Simulation summary

## TiTaIr2Co4 (Pmm2), neutral Co-on-Ti antisite, 32-atom cell
DFT (PBEsol) results
mean radial displacement of the defect's first coordination shell (positive outward): -0.041 Å
maximum atomic displacement in the host lattice: 0.052 Å

## Pt7Ni5 (P2/m), neutral vacant Pt site (next to 5 Ni and 7 Pt), in the platinum-rich limit, using a cell of 24 atoms
HSE06 hybrid DFT results
remark: doubtful: it includes the strain energy of another functional's geometry
formation energy: 1.07 eV

## Pt3In7 (Im-3m)
r2SCAN+SOC results
near-Fermi-level density of states (DOS, window half-width ≈ 0.4 eV): 0.255 states/eV per atom

## Pb6STe2Se3 (C2/m)
r2SCAN meta-GGA results
ΔHf: -0.61 eV per atom

## BeCd4SeS4 (P1)
mTASK results
computed bandgap energy: 3.17 eV

## TiPtSi (P6_3mc), neutral antisite Pt on the Si sublattice, 36-atom host supercell, chemical potentials taken from the elemental phases
DFT (PBEsol) results
formation energy: 1.25 eV

## Hg3SSe2 (Cc), (010) surface, film thickness 6.4 Å
DFT (PBEsol) results
valence band maximum below the vacuum level: 5.31 eV

## SrPb2Te3 (P-3m1), (10-10) surface, 11.9 Å film
HISS results
EA: 3.97 eV

## Ba4AsBr5 (Immm), (100) surface, film thickness 7.3 Å
DFT (PBEsol) results
surface energy per unit area: 0.48 J/m2

## Hf2ZrC3 (I4/mmm), (110) surface, 9.3 Å film
HSE06 hybrid DFT results
workfunction: 4.07 eV

## HgSe (Pmmn), (100) surface, 6.5 Å film
DFT-LDA results
computed minimum direct band gap: 0.756 eV
expt.: bulk HgSe (F-43m): band gap 0.0 eV (zero-gap material)

## In3Ga2AlN3As3 (Cm)
PET-OMAD-S (machine-learned potential) results
isotropic shear modulus μ (Hill approximation): 35.30 GPa
Hill Young's modulus EH: 93.41 GPa
highest zone-center phonon frequency of the computed cell: 560.3 cm⁻¹
energy relative to the composition-weighted average of Ga5AlN3As3 and In5AlN3As3 in their P31m forms: -78.11 meV per atom
polycrystalline Poisson's ratio ν (Hill average): 0.323
empirically estimated Vickers hardness: 5.330 GPa